Compound & Space group & System & Theory & Remark & Result \\
\hline
Ru (elemental ruthenium) & No. 194 & Mo_Ru + H_i defect complex, separated by 3.57 Å, 2 host atoms adjacent to both, 6 Ru around H, 96-site supercell & PBEsol on rescaled r2SCAN geometries & not checked against measurements & binding energy (positive for attraction) 0.017 eV \\
IrO(CH$_2$CHCH$_2$) on Ir(100) & - & - & rev-vdW-DF2 & - & Bader net charge Q$_{ads}$ -0.44 e; work function shift on adsorption at 1 adsorbate per 1.19 nm² -0.64 eV; highest unscaled harmonic adsorbate frequency ω$_{max}$ 3008 cm-1 \\
bare TiN(100) + 22.4 O/nm² & - & recoil ejection of Ti from the surface, 0.71 nm² slab at 0 K, Ti launched along the outward normal from 2.15 Å below the top atom, 5 bonds to substrate O & r2SCAN molecular dynamics & not checked against measurements; the free atom's calculated spin isn't the real one's & outward kinetic energy of escaped titanium (estimated, 14.77 eV recoil) 0.58 eV; outward kinetic energy of escaped titanium (estimated, 20.65 eV recoil) 6.24 eV \\
amorphous phase of In-Ga-Zn-O with 3:1:1 cation stoichiometry & - & O atom (bonded to 2 In and 1 Ga; 2.36 Å from the defect) at interstitial H (charge +1; as a hydroxyl; nearest metals In at 2.6 Å, In at 2.6 Å, In at 2.6 Å, Ga at 2.7 Å and In at 2.8 Å) & HSE06 on r2SCAN geometries & such values missed their lab check; a learned potential made the glass; includes a lasting rearrangement of the glass & ¹⁷O quadrupolar coupling constant C_Q 4.19 MHz \\
one carbon atom introduced into the amorphous Ta$_{50}$N$_{32}$O$_{18}$ structure & - & in one cell, at the highest saddle of the easiest endless path, with nearby atoms Ta 2.02, Ta 2.03, Ta 2.16, Ta 2.20 Å away & r2SCAN & a learned potential made the glass & C net atomic charge (Bader partitioning) -1.62 e; est. partial vol. of C 8.9 Å^3; largest shift in a host atom's position (one tantalum atom) 0.50 angstrom \\
hydroxylated α-cristobalite SiO$_2$(101) (single silanols, 4.9 OH/nm²) & - & band of the In-O stretch of OH bonded to In (one mode per cell) at the reacting site after the step In-O-H* + HfCl4 → In-O-HfCl3* + HCl (earlier: InMe3 binds at O-H and loses Me as CH4, then H2O replaces the grafted group's Me with OH, releasing CH4 (twice)), simulation cell of 1.6 nm² & PBEsol & not checked against measurements; another conformer than in r2SCAN+rVV10; the product may have lower forms & IR intensity per cell from the dynamic dipole normal to the surface 0.7 km/mol \\
cubic diindium trioxide & - & substitutional Cd impurity at the In site, charge +1, spin 1, on the In site with 6 O at a mean 2.19 Å, about C2 symmetry, nucleus: O with 1 Cd at 2.15 Å and 3 In at 2.18 to 2.21 Å, 2.84 Å from the atom with the most spin, mean of 2 alike & HSE06 & a lower, rearranged state exists & ¹⁷O HFC principal value A$_{ii}$ (lowest in magnitude) 1.61 MHz; oxygen-17 hyperfine interaction tensor eigenvalue with the middle absolute value 2.23 MHz; oxygen-17 hyperfine interaction tensor eigenvalue farthest from zero -24.1 MHz; core-polarization contribution to the ¹⁷O isotropic hyperfine coupling constant 7.76 MHz \\
baddeleyite-type hafnium(IV) oxide & - & substitutional Ta impurity at the Hf site paired with a substitutional C impurity at the O site, charge +2, spin 1/2, on the O site with 3 Hf at a mean 2.08 Å, about C1 symmetry, nucleus: Ta with 6 O at 1.98 to 2.19 Å and 1 C at 2.05 Å, part of the defect, 2.05 Å from the atom with the most spin & r2SCAN on HSE06 geometries & transition-metal guests' couplings missed their lab check; the orbital term is left out, and may be large; the isotropic part lacks core polarization; in a test radical the isotropic part was over 25% off the all-electron value & ¹⁸¹Ta anisotropic hyperfine parameter b (A∥ = a + 2b) -6.25 MHz \\
zincblende gallium monoarsenide & No. 216 & substitutional N impurity at the As site paired with a substitutional Be impurity at the Ga site, charge -1, atom: Be with 1 N at 1.77 Å and 3 As at 2.43 to 2.44 Å, part of the defect & r2SCAN & - & ground-state partial charge on beryllium from Bader analysis 1.60 e \\
O-substituted BP (F-43m, P-site dopant fraction 6.25%, dopant concentration 2.7×10²¹ cm⁻³) & - & periodically repeated neutral impurity with 3m point symmetry, at the pure host's r2SCAN lattice constants, SOC not included & r2SCAN & not checked against measurements & ΔE on doping of the lowest split CBM level (minority spin) -0.134 eV; spectral weight of the lowest level of the split conduction band edge (minority spin) 59 %; doping-induced shift of the second-lowest level of the split conduction band edge (minority spin) 0.573 eV; minority-spin spectral weight of the second-lowest CBM sublevel 34 % \\
wurtzite gallium mononitride & - & F interstitial defect paired with a substitutional Cd impurity at the Ga site, ground-state structure at each charge state q & DD-r2SCAN & not checked against measurements & relaxation volume in charge state -1 with the Fermi level at the valence band maximum 16.2 Å^3; V$_{rel}$ (q = -1, E$_F$ = CBM) 10.2 Å^3; dE_f/dε_∥ ((001) biaxial strain, tension positive, charge state -1, E$_F$ = E$_{VBM}$) -298 meV/%; minimum ∂E$_{form}$/∂ε over orientations, uniaxial tension along [100] with lateral relaxation, charge state -1, Fermi level at E$_v$ -110 meV/%; maximum strain derivative of the defect formation energy over orientations, uniaxial tension along [100], charge state -1, Fermi level at the VBM -92 meV/% \\
gas-phase reaction between RhH(CO)$_4$ and SiCl$_2$ yielding the insertion product Rh(SiHCl$_2$)(CO)$_4$ & - & - & ωB97X-D3(BJ) & - & Hirshfeld charge of the rhodium atom in the product 0.14 e; Hirshfeld charge of the silicon atom in the product 0.18 e \\